Computed values

| Crystal | Symmetry | System | Theory | Remark | Result |
|---|---|---|---|---|---|
| In4Sn5 | I4/mmm | Ga substituting for Sn (next to 8 In and 4 Sn), 1 in 15 | vdW-DF-cx | doubtful | density of states within about 0.4 eV of the Fermi level 0.449 states/eV per atom |
| Magnéli phase Ti$_8$O$_{15}$ | - | - | MS0 | - | density of states within about 0.4 eV of the Fermi level 0.359 states/eV per atom; spin polarisation near the Fermi level 45.58 %; largest spin moment on one atom 0.411 μB |
| Ca2CoNiN2 | Pmmm | - | PBEsol | - | density of states within about 0.4 eV of the Fermi level 0.598 states/eV per atom |
| Hf$_3$AlN | Cmcm, no. 63 | lead at the hafnium position (14-fold site), 1 out of 18 | PBEsol | - | density of states within about 0.4 eV of the Fermi level 0.533 states/eV per atom |
| Nb$_5$Si$_3$ | P6$_3$/mcm, no. 193 | - | OFR2 | - | density of states within about 0.4 eV of the Fermi level 0.704 states/eV per atom |
| TiPd | P4/mmm, no. 123 | - | r2SCAN+rVV10 | - | density of states within about 0.4 eV of the Fermi level 1.109 states/eV per atom |
| Si$_6$C$_5$Ge | P$\bar{4}$m2, no. 115 | neutral silicon monovacancy (site 1 of 3), 48 atoms/cell | r2SCAN | - | density of states within about 0.4 eV of the Fermi level 0.103 states/eV per atom |
| Ta$_2$Te$_3$ | - | 2D form | PBEsol | doubtful | density of states within about 0.4 eV of the Fermi level 0.383 states/eV per atom |
| Ni$_9$Ga$_3$B$_2$C | P$\bar{3}$m1, no. 164 | - | r2SCAN | - | density of states within about 0.4 eV of the Fermi level 0.524 states/eV per atom |
| Y$_4$Ni$_3$Bi$_8$ | P$\bar{4}$m2, no. 115 | neutral bismuth-on-nickel antisite (site 3 of 3), 30 atoms/cell | HSE06 | doubtful | density of states within about 0.4 eV of the Fermi level 0.385 states/eV per atom |
| La$_9$Ru$_4$In$_5$ | I4/mmm, no. 139 | magnesium at the indium position (8-fold site), 1 out of 10 | r2SCAN+SOC | - | density of states within about 0.4 eV of the Fermi level 0.744 states/eV per atom |
| Ba$_3$ZrCr$_2$O$_9$ | P$\bar{3}$m1, no. 164 | neutral barium monovacancy (site 1 of 2), 30 atoms/cell | HSE06 | - | density of states within about 0.4 eV of the Fermi level 0.203 states/eV per atom; spin polarisation near the Fermi level 87.23 %; net spin moment of the cell 6 μB; largest spin moment on one atom 2.118 μB |
| MgFeRhPt | F$\bar{4}$3m, no. 216 | neutral magnesium-on-iron antisite, 32 atoms/cell | PBEsol | - | density of states within about 0.4 eV of the Fermi level 0.745 states/eV per atom; spin polarisation near the Fermi level -69.96 %; net spin moment of the cell 28.93 μB; largest spin moment on one atom 3.244 μB |
| Hf$_2$TiSnTe$_5$S$_3$ | Pm, no. 6 | - | vdW-DF-cx | - | density of states within about 0.4 eV of the Fermi level 0.349 states/eV per atom |
| ZrAsS | C2/m | neutral S vacancy, 30-atom cell | r2SCAN | - | density of states within about 0.4 eV of the Fermi level 0.211 states/eV per atom |
| Pt2NiCuAl6 | P3m1 | Ge substituting for Al (next to 3 Cu and 3 Pt), 1 in 24 | BEEF-vdW | - | density of states within about 0.4 eV of the Fermi level 0.223 states/eV per atom |
| MnFe2Pt2Ni5 | P4/mmm | Au substituting for Ni (next to 4 Fe, 4 Ni and 4 Pt), 20% Au | TM | - | density of states within about 0.4 eV of the Fermi level 1.046 states/eV per atom; spin polarisation near the Fermi level -34.91 %; net spin moment of the cell 12.29 μB; largest spin moment on one atom 3.465 μB |
| SrMgPdSi$_2$ | I$\bar{4}$m2, no. 119 | cobalt at the palladium position, 1 out of 5 | PBEsol | - | density of states within about 0.4 eV of the Fermi level 0.442 states/eV per atom; spin polarisation near the Fermi level -5.24 %; net spin moment of the cell 0.399 μB; largest spin moment on one atom 0.329 μB |
| La$_2$Co$_2$Si | R$\bar{3}$m, no. 166 | neutral lanthanum monovacancy, 35 atoms/cell | r2SCAN | - | density of states within about 0.4 eV of the Fermi level 0.983 states/eV per atom |
| Hf$_2$TiNi | P4/mmm, no. 123 | zirconium at the hafnium position, 1 out of 16 | r2SCAN+rVV10 | doubtful: the cell isn't fully relaxed | density of states within about 0.4 eV of the Fermi level 0.819 states/eV per atom |
| MoP | P3m1, no. 156 | strontium at the molybdenum position, 1 out of 18 | HSE06 | - | density of states within about 0.4 eV of the Fermi level 0.317 states/eV per atom |
| Au$_3$Ag$_7$Sn | P3m1, no. 156 | neutral native tin interstitial, 33 atoms/cell | rev-vdW-DF2 | - | density of states within about 0.4 eV of the Fermi level 0.295 states/eV per atom |
| Zr$_3$CuAl$_3$Si$_2$ | P31m, no. 157 | lead at the aluminum position, 1 out of 9 | LDA | - | density of states within about 0.4 eV of the Fermi level 0.427 states/eV per atom |
| TiIrGe | P-62c | - | HSE06 | - | density of states within about 0.4 eV of the Fermi level 0.241 states/eV per atom |
| Ba$_2$CuO$_3$ | Immm, no. 71 | nitrogen at the oxygen position (next to 1 Cu), doped with 16.7% nitrogen | vdW-DF3-opt1 | - | density of states within about 0.4 eV of the Fermi level 0.294 states/eV per atom |
| HfCo2NiSi5 | P3m1 | - | AM05 | - | density of states within about 0.4 eV of the Fermi level 0.383 states/eV per atom |
| MoPt$_7$ | I4/mmm, no. 139 | neutral platinum monovacancy (next to 12 Pt), 40 atoms/cell | HSE06 | - | density of states within about 0.4 eV of the Fermi level 0.862 states/eV per atom |
| MnFeNi6 | P4/mmm | Co substituting for Ni (site 5 of 5), 8.33% Co | PBEsol | - | density of states within about 0.4 eV of the Fermi level 0.953 states/eV per atom; spin polarisation near the Fermi level -11.30 %; net spin moment of the cell 19.92 μB; largest spin moment on one atom 3.132 μB |
| ordered Sn$_{0.5}$Si$_{2.5}$Ge$_2$C | P1, no. 1 | - | AM05 | - | density of states within about 0.4 eV of the Fermi level 0.189 states/eV per atom |
| BaSi$_2$ | P6/mmm, no. 191 | - | PBEsol | - | density of states within about 0.4 eV of the Fermi level 0.526 states/eV per atom |
| ordered Ta$_2$NbMo$_{0.5}$W$_{0.5}$Co$_2$ | Amm2, no. 38 | - | PBEsol | - | density of states within about 0.4 eV of the Fermi level 0.929 states/eV per atom; highest zone-centre vibration of the computed cell 344.7 cm⁻¹; energy of mixing from Ta2NbMoCo2 and Ta2NbWCo2 in the Fmm2 structure -0.282 meV/atom |
| MgSc2ZrO | P2/m | Se substituting for O, 1 in 6 | BEEF-vdW | - | density of states within about 0.4 eV of the Fermi level 0.720 states/eV per atom |